Simulation summary

compound  space group  case  method  result
Nb2TiMo  P4/mmm, tetragonal  uniaxial strain ε = +0.5% along [001]  v2-sregTM  density of states within about 0.2 eV of the Fermi level 1.330 states/eV per atom; mean Fermi velocity 3.833 10⁵ m/s
Zr2Sn  P63/mmc, hexagonal  -  HSE  density of states within about 0.2 eV of the Fermi level 0.234 states/eV per atom; shear modulus (Hill average) 65.19 GPa; Young's modulus (Hill average) 164.8 GPa; elastic constant C11 214.8 GPa; elastic constant C12 88.15 GPa; elastic constant C13 50.72 GPa
Mn3As  Pm-3n, cubic  -  GGA-PBEsol  density of states within about 0.2 eV of the Fermi level 1.507 states/eV per atom; spin polarisation near the Fermi level 48.35 %; shear modulus (Hill average) 51.02 GPa; Young's modulus (Hill average) 141.5 GPa; elastic constant C11 255.1 GPa; elastic constant C12 185.5 GPa
BaPt3Cu2  P6/mmm, hexagonal  -  GGA-PBEsol  density of states within about 0.2 eV of the Fermi level 0.532 states/eV per atom